DFT-LDA predicts that Bi substituting for Se (Bi_Se) (site 4 of 4) in Mo2WNbSe8 in P-6m2 (1/24 substitution) has a density of states N(E) averaged over approximately E_F ± 0.4 eV of 0.381 states/eV per atom.

DFT (PBE) predicts that Zn substituting for Pt (Zn_Pt) in pyrite-type Bi2Pt in Pa-3 (dopant: Zn, 12.5%) has a density of states N(E) averaged over approximately E_F ± 0.4 eV of 0.452 states/eV per atom.

MS2 predicts that Zn2Na2AsSb in P4mm (remark: doubtful) has a density of states N(E) averaged over approximately E_F ± 0.4 eV of 0.059 states/eV per atom.

DFT-LDA predicts that a neutral Ni-on-Fe antisite (Ni_Fe) in FeNi in R-3m (cell size N_atoms = 32) has a density of states N(E) averaged over approximately E_F ± 0.4 eV of 1.268 states/eV per atom, a spin polarisation in the vicinity of the Fermi level of -27.01 %, a total spin moment per cell of 45.81 μ_B and a largest on-site spin moment of 2.281 μ_B.

PBEsol+SOC predicts that Hf substituting for La (Hf_La) (site 1 of 2) in Al11La3 in Immm (dopant: Hf, 16.7%) has a density of states N(E) averaged over approximately E_F ± 0.4 eV of 0.412 states/eV per atom.

r2SCAN meta-GGA gives CuAl2 in P-3m1 (remark: doubtful) a density of states N(E) averaged over approximately E_F ± 0.4 eV of 0.242 states/eV per atom.

r2SCAN meta-GGA gives Hg7GaSr8 in Cmmm (middle pair) a density of states N(E) averaged over approximately E_F ± 0.4 eV of 0.633 states/eV per atom and an E_int of the pair (< 0 for attraction) of -0.015 eV.

r2SCAN meta-GGA gives a neutral missing Al atom (V_Al) (site 4 of 4) in Al9NbTi2 in P-1 (cell size N_atoms = 24) a density of states N(E) averaged over approximately E_F ± 0.4 eV of 0.484 states/eV per atom.

DFT (PBE) predicts that R8 Ge has a density of states N(E) averaged over approximately E_F ± 0.4 eV of 0.137 states/eV per atom.

DFT (PBEsol) gives In substituting for Sn in SnSiGe2 in Pmn21 (1 in 8) a density of states N(E) averaged over approximately E_F ± 0.4 eV of 0.097 states/eV per atom.

r2SCAN meta-GGA gives Hf3ZrTi2N6 in Pm a density of states N(E) averaged over approximately E_F ± 0.4 eV of 0.342 states/eV per atom.

DFT-LDA gives Ti substituting for Zr (Ti_Zr) in Ni2Zr in Fd-3m (dopant: Ti, 25%) a density of states N(E) averaged over approximately E_F ± 0.4 eV of 1.091 states/eV per atom.

DFT (PBEsol) gives C substituting for B (C_B) in CrB-type NbB in Cmcm (1/14 substitution) a density of states N(E) averaged over approximately E_F ± 0.4 eV of 0.259 states/eV per atom.

DFT (PBEsol) gives Sc substituting for Y in C14 YOs2 in P63/mmc (8.33% Sc) a density of states N(E) averaged over approximately E_F ± 0.4 eV of 0.926 states/eV per atom.

DFT (PBE) gives CSi7 in Amm2 a density of states N(E) averaged over approximately E_F ± 0.4 eV of 0.098 states/eV per atom.

DFT (PBEsol) predicts that SnGe in F-43m has a density of states N(E) averaged over approximately E_F ± 0.4 eV of 0.074 states/eV per atom.